Q: What does DFT (PBEsol) give for K2BaGeO4 in I-4, tetragonal (at 12 gigapascals)?
A: The hole mass (harmonic mean over directions) is 1.695 m_e.

Task: estimate the AM05 result for YScAl2N4 in Pmmm, orthorhombic.
Answer: hole mass (harmonic mean over directions) 0.288 m_e

Q: What does GFN1-xTB (tight binding) give for WMo3S8 in Imm2, orthorhombic (remark: doubtful: it relaxed to a cell whose proportions differ from the given one's by over 8%)?
A: The hole mass (harmonic mean over directions) is 0.943 m_e, the shear modulus (Hill average) is 27.93 GPa, the Young's modulus (Hill average) is 71.81 GPa and the Poisson's ratio (Hill average) is 0.286.

Q: What does DFT (PBEsol) give for YSc2Ga3N6 in P3m1 (at 3 GPa)?
A: The hole mass (harmonic mean over directions) is 0.625 m_e.

Task: estimate the DFT (PBEsol) result for plumbous fluoride in Fm-3m, cubic (at 2.5 gigapascals) (remark: doubtful).
Answer: hole mass (harmonic mean over directions) 4.450 m_e

Task: estimate the PBE+D3 result for diantimony tritelluride in Pnma, orthorhombic.
Answer: hole mass (harmonic mean over directions) 0.974 m_e
Experiment gives Sb2Te3 (R-3m) a hole mass of 0.34 m_e (300 K).

Q: What does DFT (PBEsol) give for Sc3InN4 in C2/m, monoclinic (-0.5% (001) biaxial strain)?
A: The hole mass (harmonic mean over directions) is 0.412 m_e, the energy relative to the unstrained cell is 0.906 meV/atom and the mean in-plane stress, positive in tension is -2.291 GPa.

Task: estimate the DFT-LDA result for Hf2TiSiO8 in I-4m2, tetragonal (+1% (001) biaxial strain).
Answer: hole mass (harmonic mean over directions) 3.442 m_e, energy relative to the unstrained cell 2.632 meV/atom and mean in-plane stress, positive in tension 3.984 GPa

Q: What does GFN1-xTB (tight binding) give for SiGe in P21/m?
A: The hole mass (harmonic mean over directions) is 0.172 m_e.

Task: estimate the PBE+D3(BJ) result for Mo2S3Te in Imm2, orthorhombic (+0.75% (010) biaxial strain) (remark: doubtful).
Answer: hole mass (harmonic mean over directions) 1.296 m_e

Task: estimate the DFT (PBEsol) result for BaAlBO3F2 in P-62c, hexagonal (remark: doubtful).
Answer: hole mass (harmonic mean over directions) 4.406 m_e

Q: What does DFT (PBEsol) give for LiNbO3-type zinc tin trioxide in R3c, rhombohedral (ε_[11-20] = +1%, uniaxial)?
A: The hole mass (harmonic mean over directions) is 2.342 m_e, the energy relative to the unstrained cell is 0.718 meV/atom and the uniaxial stress, positive in tension is 2.211 GPa.